Computed values

According to r2SCAN with HSE06 band edges, an Al dopant on a Ti site in pre-perovskite lead titanate (under the most favorable growth conditions for the defect) (remark: further charges may be stable) has a formation energy ΔE_f with the Fermi level at the center of the bandgap of 0.40 eV.
According to r2SCAN with HSE06 band edges, antisite N on the O sublattice in AlZnON [No. 26] (host decomposition products as atomic reservoirs) has a formation energy ΔE_f with the Fermi level at the center of the bandgap of 1.01 eV.